| crystal | space group | method | remark | result |
|---|---|---|---|---|
| IrCu2Al | F-43m | PET-OMat-S (machine-learned potential) | - | elastic stiffness constant C11 171.3 GPa; elastic stiffness constant C12 182.3 GPa; elastic stiffness constant C44 103.5 GPa |
| ScGa4AlSb6 | P3m1 | DFT-PBEsol | doubtful: the cell is unstable against strain in DFT | elastic stiffness constant C11 81.47 GPa; elastic stiffness constant C12 35.93 GPa; elastic stiffness constant C13 28.99 GPa; elastic stiffness constant C33 100.6 GPa; elastic stiffness constant C44 -17.58 GPa |
| copper aluminum telluride (CuAlTe2) | R-3m | MACE-MPA-0 (machine-learned potential) | - | elastic stiffness constant C11 91.45 GPa; elastic stiffness constant C12 44.87 GPa; elastic stiffness constant C13 38.63 GPa; elastic stiffness constant C33 92.53 GPa; elastic stiffness constant C44 -1.44 GPa |
| LaIr2In2 | I4/mmm | MACE-MPA-0 (machine-learned potential) | - | elastic stiffness constant C11 75.44 GPa; elastic stiffness constant C12 76.88 GPa; elastic stiffness constant C13 90.64 GPa; elastic stiffness constant C33 132.3 GPa; elastic stiffness constant C44 -22.76 GPa |